First-principles data

[r2SCAN+rVV10] In2MgPo4 (I-42m): absolute value of eQV_zz/h at the indium nucleus = 25.8 MHz, max. NQR freq. (In) = 4.30 MHz, Vzz(Po) = -67.3 ×10²¹ V/m², ηQ(Po) = 0.44
[DFT (r2SCAN)] ScGaSn (Cmcm): absolute value of eQV_zz/h at the gallium nucleus = 2.07 MHz, max. NQR freq. (Ga) = 1.04 MHz, Vzz(Sn) = 20.0 ×10²¹ V/m², ηQ(Sn) = 0.59
[r2SCAN+rVV10] C2H8NBr (P21/m): absolute value of eQV_zz/h at the bromine nucleus = 44.8 MHz, max. NQR freq. (Br) = 23.3 MHz
[r2SCAN+rVV10] ordered K1.5Li0.5MgCl4 (P-3m1): absolute value of eQV_zz/h at the magnesium nucleus = 6.13 MHz, max. NQR freq. (Mg) = 1.84 MHz
[DFT (r2SCAN)] CoTi8V2 (C2/m): absolute value of eQV_zz/h at the cobalt nucleus = 13.5 MHz, max. NQR freq. (Co) = 2.81 MHz
[r2SCAN+rVV10] C17H10BrNO4 (P21): absolute value of eQV_zz/h at the bromine nucleus = 543 MHz, max. NQR freq. (Br) = 272 MHz
[r2SCAN+rVV10] BiPdTe (Pmn21): absolute value of eQV_zz/h at the palladium nucleus = 31.7 MHz, max. NQR freq. (Pd) = 9.09 MHz, Vzz(Te) = -15.0 ×10²¹ V/m², ηQ(Te) = 0.86
[r2SCAN+rVV10] AsMgRbS3 (P21/m): absolute value of eQV_zz/h at the arsenic nucleus = 124 MHz, max. NQR freq. (As) = 61.9 MHz, Vzz(Mg) = 0.80 ×10²¹ V/m², ηQ(Mg) = 0.33, absolute value of eQV_zz/h at the magnesium nucleus = 3.85 MHz, max. NQR freq. (Mg) = 1.13 MHz
[DFT (r2SCAN)] Ga2IrSrZn (P4/mmm): absolute value of eQV_zz/h at the zinc nucleus = 47.8 MHz, max. NQR freq. (Zn) = 14.4 MHz, Vzz(Ga) = -22.4 ×10²¹ V/m², ηQ(Ga) = 0.13, absolute value of eQV_zz/h at the gallium nucleus = 92.4 MHz, max. NQR freq. (Ga) = 46.3 MHz
[DFT (r2SCAN)] Cu2ZnSnS4 (P-42m): absolute value of eQV_zz/h at the zinc nucleus = 1.06 MHz, max. NQR freq. (Zn) = 0.318 MHz, Vzz(Sn) = 1.47 ×10²¹ V/m², ηQ(Sn) = 0.00, Vzz(S) = 10.9 ×10²¹ V/m², ηQ(S) = 0.35
[DFT (r2SCAN)] HfNbSn4 (I4/mcm): absolute value of eQV_zz/h at the niobium nucleus = 26.5 MHz, max. NQR freq. (Nb) = 4.42 MHz, Vzz(Sn) = -23.7 ×10²¹ V/m², ηQ(Sn) = 0.25
[DFT (r2SCAN)] GaNb2Ru3 (Cmmm): absolute value of eQV_zz/h at the gallium nucleus = 14.5 MHz, max. NQR freq. (Ga) = 7.35 MHz
[DFT (r2SCAN)] NaZnVO4 (I-4): absolute value of eQV_zz/h at the zinc nucleus = 5.95 MHz, max. NQR freq. (Zn) = 1.79 MHz, Vzz(V) = -0.97 ×10²¹ V/m², ηQ(V) = 0.00, absolute value of eQV_zz/h at the vanadium nucleus = 1.21 MHz, max. NQR freq. (V) = 0.260 MHz
[DFT (r2SCAN)] FInNaO4P (C2/c): absolute value of eQV_zz/h at the indium nucleus = 146 MHz, max. NQR freq. (In) = 24.0 MHz, Vzz(P) = -0.57 ×10²¹ V/m², ηQ(P) = 0.35, Vzz(F) = 9.24 ×10²¹ V/m², ηQ(F) = 0.54
[r2SCAN+rVV10] Al2BaSb4Sr2 (C2/m): absolute value of eQV_zz/h at the strontium nucleus = 13.6 MHz, max. NQR freq. (Sr) = 2.24 MHz, Vzz(Al) = -1.18 ×10²¹ V/m², ηQ(Al) = 0.10, absolute value of eQV_zz/h at the aluminum nucleus = 4.18 MHz, max. NQR freq. (Al) = 1.25 MHz
[r2SCAN+U] CuNiO4Rb2 (Fdd2): absolute value of eQV_zz/h at the nickel nucleus = 54.3 MHz, max. NQR freq. (Ni) = 28.6 MHz
[DFT (r2SCAN)] CHfRu (P-62m): absolute value of eQV_zz/h at the ruthenium nucleus = 8.34 MHz, max. NQR freq. (Ru) = 2.34 MHz
[DFT (r2SCAN)] CFe2Ga2Y2 (C2/m): absolute value of eQV_zz/h at the gallium nucleus = 15.5 MHz, max. NQR freq. (Ga) = 7.76 MHz, Vzz(C) = -1.81 ×10²¹ V/m², ηQ(C) = 0.42
[DFT (r2SCAN)] F5NaTc (C2/c): absolute value of eQV_zz/h at the technetium nucleus = 55.3 MHz, max. NQR freq. (Tc) = 9.17 MHz
[r2SCAN+rVV10] Ag2AsInSe4 (P1): absolute value of eQV_zz/h at the arsenic nucleus = 77.4 MHz, max. NQR freq. (As) = 39.0 MHz
[DFT (r2SCAN)] CuAlGeS4 (I-4): absolute value of eQV_zz/h at the aluminum nucleus = 0.292 MHz, max. NQR freq. (Al) = 0.088 MHz, Vzz(Ge) = -0.42 ×10²¹ V/m², ηQ(Ge) = 0.00, absolute value of eQV_zz/h at the germanium nucleus = 1.97 MHz, max. NQR freq. (Ge) = 0.329 MHz
[r2SCAN+rVV10] ClCs2HS (P4/nmm): absolute value of eQV_zz/h at the sulfur nucleus = 31.8 MHz, max. NQR freq. (S) = 15.9 MHz, Vzz(Cl) = 0.82 ×10²¹ V/m², ηQ(Cl) = 0.00, absolute value of eQV_zz/h at the chlorine nucleus = 1.63 MHz, max. NQR freq. (Cl) = 0.814 MHz
[r2SCAN+rVV10] I6Na2RbSc (R3): absolute value of eQV_zz/h at the scandium nucleus = 1.10 MHz, max. NQR freq. (Sc) = 0.236 MHz
[DFT (r2SCAN)] Cr3Cu2MnSe8 (R-3m): absolute value of eQV_zz/h at the manganese nucleus = 3.60 MHz, max. NQR freq. (Mn) = 1.08 MHz, Vzz(Cr) = -0.85 ×10²¹ V/m², ηQ(Cr) = 0.58, absolute value of eQV_zz/h at the chromium nucleus = 3.08 MHz, max. NQR freq. (Cr) = 1.62 MHz